Computed values

We ran r²SCAN, from the optical spectrum on Pt4Al4Si3 (P-43m, #215) and found that its plasma frequency ωp of the free electrons is 3.98 eV.
We ran HSE on C3HSe (Cmcm, #63) and found that its calculated direct gap Eg^dir is 2.37 eV.
We ran PBEsol against the same mixture on UB6 (Pm-3m, #221) (compare: mixture) and found that its ΔE vs. competing-phase mixture (PBEsol) is 149 meV atom⁻¹.
When Cs2NaAuO2 (Ibam, #72) is calculated with r²SCAN, the density is 6.10 g/cm^3, the energy above the lowest-energy combination of other phases is 112 meV atom⁻¹ and the cohesive energy Ec is 2.97 eV atom⁻¹.
We ran r²SCAN+rVV10 on monoclinic K2TeBr6 (P21/c, #14) and found that its dn_avg/dP is 78.49 10⁻³ per GPa, its highest photoelastic stress coefficient is 90.66 per TPa, its maximum acousto-optic figure of merit M2 for longitudinal waves is 264.6 10⁻¹⁵ s³/kg and its max. Brillouin FOM (n⁷p²/ρv) is 1464.7 10⁻⁹ m² s/kg.
We ran r²SCAN on SrPtIn4 (Cmcm, #63) and found that its magnetization M is 0.0 μB per atom.
When tetragonal TlSe (I4/mcm, #140) is calculated with r²SCAN+rVV10 (remark: without LO-TO splitting), the highest phonon wavenumber at q = 0 (without LO–TO splitting) is 197 1/cm.
We ran r²SCAN on Tl2HgGeTe4 (I-42m, #121) and found that its electronic dielectric constant is 14.16.
When CsRh2Bi2 (I4/mmm, #139) is calculated with r²SCAN, the formation energy per atom is -0.3 eV atom⁻¹.
We ran HSE on RaBaZnN2 (P4/nmm, #129) and found that its assured p-type complexity factor at the HSE06 level is 1.5, its assured hole density-of-states effective mass (HSE06) is 0.99 m_e, its smallest HSE06 direct gap between the first and second conduction bands near the band edge (up to 5 eV) is 0 eV, its HSE06 max(⟨me*⟩, ⟨mh*⟩) is 0.94 m_e and its electron–hole directional contrast (HSE06) is 32.2.
When ordered ZrSe1.5S1.5 (Pm, #6) (temperature: 300, bands: hse06, doping: 19) is calculated with Boltzmann transport with scattering in proportion to the density of states (r²SCAN's bands fitted to HSE06's, without spin-orbit coupling), the Seebeck coefficient α at 300 K for 10¹⁹ cm⁻³ electron doping with relaxation time τ ∝ 1/DOS is -269 μV/K and the Seebeck coefficient at 300 K and a hole concentration of 10¹⁹ cm⁻³ (scattering rate proportional to the DOS) is 226 μV/K.
When Ba3PCl3 (Pm-3m, #221) is calculated with r²SCAN, the calculated EP at the smallest direct gap is 1.01 eV.
We ran r²SCAN+rVV10 on TlI3 (R-3m, #166) and found that its volume per atom is 39 Å^3/atom.
We ran phonons alone in r²SCAN, at 300 K on LiPd (P-6m2, #187) and found that its electron λ_mfp(300 K) is 41.8 nm.
When YScTe3 (Fddd, #70) (temperature: 300) is calculated with PET-OMat, anharmonic (SCPH), on a structure that the potential relaxed and DFT didn't, the lowest static phonon frequency in the supercell at 300 K (SCPH, machine-learned potential) is 22 1/cm, the SCPH static frequency of the lowest cell-doubling phonon at 300 K with an MLIP is 22 1/cm, the anharmonicity metric σA (MLFF-based SCPH, T = 300 K) is 0.25, the vibrational free energy at 300 K from SCPH with a machine-learned potential is -54.3 meV atom⁻¹ and the temperature above which the structure is dynamically stable by SCPH with a machine-learning interatomic potential is 0.0 K.
When As8O11 (P1) is calculated with r²SCAN, the calculated EP at the smallest direct gap is 0.09 eV.